Simulation summary

O(Al)2 dangling-bond defect near the a-Al2O3/ML-MoS2 interface, 2.1 Å into the amorphous Al2O3 from interface 2, total charge 0, reaction: O-H → bare O + H on a nearby anion / r²SCAN+rVV10 (remark: one path at one site in one model; only H's modes are counted; not checked against measurements) / forward-barrier shift from zero-point motion with hydrogen -0.134 eV / ΔZPE of the forward barrier for D -0.095 eV / zero-point contribution to the barrier of the back reaction with hydrogen -0.141 eV / ZPVE correction to the reverse reaction barrier with D -0.100 eV / zero-point energy contribution to ΔE of reaction, with hydrogen 0.007 eV / zero-point vibrational energy (ZPVE) correction to the energy of reaction, deuterium case 0.005 eV
a regular O atom near the interface of SiO2 on Si0.5Ge0.5(001) strained to Si, 0.3 Å into the Si0.5Ge0.5 from interface 1, total charge +1, reaction: H in a bond of the channel → H on the interface's O / DFT-r2SCAN (remark: one path at one site in one model; more than one step, with one saddle converged; only H's modes are counted; not checked against measurements) / forward-barrier shift from zero-point motion with hydrogen -0.110 eV / ΔZPE of the forward barrier for D -0.078 eV / zero-point contribution to the barrier of the back reaction with hydrogen -0.197 eV / ZPVE correction to the reverse reaction barrier with D -0.139 eV / zero-point energy contribution to ΔE of reaction, with hydrogen 0.087 eV / zero-point vibrational energy (ZPVE) correction to the energy of reaction, deuterium case 0.062 eV
threefold-coordinated Si atom with one dangling bond and three Si neighbours, near the interface between HfSiO4 and Si(001), 0.5 Å into the Si from interface 2, the lower (001) face of Si against HfSiO4, total charge -1, reaction: Si-H + H in a bond of the channel → bare Si + H2 / DFT-r2SCAN (remark: one path at one site in one model; the bonds that change differ from those named; only H's modes are counted; the same calculation in HSE06 missed its lab check) / forward-barrier shift from zero-point motion with hydrogen -0.140 eV / ΔZPE of the forward barrier for D -0.099 eV / zero-point contribution to the barrier of the back reaction with hydrogen -0.098 eV / ZPVE correction to the reverse reaction barrier with D -0.069 eV / zero-point energy contribution to ΔE of reaction, with hydrogen -0.042 eV / zero-point vibrational energy (ZPVE) correction to the energy of reaction, deuterium case -0.030 eV